Simulation summary

hexagonal La2O3, F_O–Ge_La complex, charge +1, spin 1/2, on the O site with 6 La at a mean 2.73 Å, about Cs symmetry, nucleus: La with 7 O at 2.34 to 2.69 Å, 3.47 Å from the atom with the most spin, mean of 2 alike
functional: DD-PBE0 on HSE06 geometries
remark: this charge is never the stable one; the isotropic part lacks core polarization
¹³⁹La Fermi contact hyperfine coupling: 16.2 MHz
anisotropic ¹³⁹La hyperfine coupling constant b (A∥ = a + 2b): 0.74 MHz

HfZrO4 (space group Pc), Al on Zr's site next to La on Zr's site, polar orthorhombic phase, Hf and Zr in alternate (001) planes, charge -1, spin 1/2, about C1 symmetry, nucleus: La with 8 O at 2.31 to 2.90 Å, part of the defect, 4.48 Å from the atom with the most spin
functional: HSE06
remark: this charge is never the stable one; the isotropic part lacks core polarization
¹³⁹La Fermi contact hyperfine coupling: 72.0 MHz
anisotropic ¹³⁹La hyperfine coupling constant b (A∥ = a + 2b): 23.6 MHz

zircon-type ZrSiO4, La_Zr, charge +1, spin 1, about C1 symmetry, nucleus: La with 8 O at 2.30 to 2.60 Å, part of the defect, 4.86 Å from the atom with the most spin
functional: HSE06
remark: the defect's images may have set the spin's place; the isotropic part lacks core polarization
¹³⁹La Fermi contact hyperfine coupling: -3.10 MHz
anisotropic ¹³⁹La hyperfine coupling constant b (A∥ = a + 2b): 8.67 MHz